Calculated properties

LiYMgTe3 [#182]; r2SCAN+rVV10; shear modulus G 27 GPa; elastic modulus (E) 68 GPa
Sr2ZnO2Se [#160]; r2SCAN meta-GGA; shear modulus G 27 GPa; elastic modulus (E) 73 GPa
K3Ta(O2)4 [#121]; r2SCAN+rVV10; shear modulus G 21 GPa; elastic modulus (E) 54 GPa
NaZr2N3 [#164]; r2SCAN meta-GGA; shear modulus G 89 GPa; elastic modulus (E) 220 GPa
KTlAl2As4S10 [#1]; r2SCAN meta-GGA; shear modulus G 7 GPa; elastic modulus (E) 17 GPa
SrLaAlO4 [#12]; r2SCAN meta-GGA; shear modulus G 92 GPa; elastic modulus (E) 230 GPa
Ti8Re2Os7Si2 [#139]; r2SCAN meta-GGA; shear modulus G 154 GPa; elastic modulus (E) 386 GPa
Zr2AgH3 [P4/mmm]; r2SCAN meta-GGA; shear modulus G 26 GPa; elastic modulus (E) 74 GPa
SnSb2O6(OH)2 [#12]; r2SCAN+rVV10; shear modulus G 59 GPa; elastic modulus (E) 148 GPa
Ca2VN3 [#15]; r2SCAN meta-GGA; shear modulus G 55 GPa; elastic modulus (E) 141 GPa
MgIn2Se4 [#82]; r2SCAN+rVV10; shear modulus G 16 GPa; elastic modulus (E) 42 GPa
LiAs3O8 [#12]; r2SCAN+rVV10; shear modulus G 131 GPa; elastic modulus (E) 319 GPa
Ga7AlAs8 [F-43m]; r2SCAN+rVV10; shear modulus G 47 GPa; elastic modulus (E) 117 GPa
CrICl [#59]; r2SCAN+rVV10; shear modulus G 10 GPa; elastic modulus (E) 24 GPa
TiTaC2 [#166]; r2SCAN meta-GGA; shear modulus G 223 GPa; elastic modulus (E) 536 GPa
Ir6BeGa4Al [#99]; DFT-LDA; shear modulus G 110 GPa; elastic modulus (E) 290 GPa